DFT results

## CO2 [C2/c]
LDA results
softest optical mode frequency at q = 0 (negative if unstable): 45.85 cm⁻¹

## TaNb2N [Cmmm]
AM05 results
DOS near EF (about ±0.2 eV): 0.646 states/eV per atom
Fermi velocity averaged over the Fermi surface: 3.827 10⁵ m/s

## MgYPd2 [P4/mmm, No. 123]
r2SCAN results
DOS near EF (about ±0.2 eV): 0.372 states/eV per atom
Fermi velocity averaged over the Fermi surface: 7.301 10⁵ m/s
unscreened plasma energy averaged over polarisation directions: 5.798 eV
in-plane Drude plasma frequency: 5.611 eV
Drude plasma frequency for light polarized along c: 6.156 eV
orientation-averaged ρλ product: 12.44 10⁻¹⁶ Ω m²

## Fe5Ni [P4/mmm, No. 123], +3% uniaxial strain along [001], other dimensions held
PBEsol+DMFT results
remark: not the ground state
largest lasting magnetic moment of any d shell in the paramagnetic regime: 2.056 Bohr magnetons
max. instantaneous d moment: 2.513 Bohr magnetons

## Mn2RuGa3 [P4/mmm, No. 123]
PBEsol results
remark: doubtful: it relaxed to a cell whose proportions differ from the given one's by over 8%
net magnetic moment μ: 0.7 μ_B/atom

## Nb2WRuC4 [P3m1, No. 156]
r2SCAN+SOC results
formation energy per atom: 0.0 eV per atom

## ScNbMoGa [Cmm2]
MS-PBEl results
average volume per atom: 18 Å³ per atom

## ZnHgSe2 [P3m1]
SOGGA11 results
bulk modulus K: 39 GPa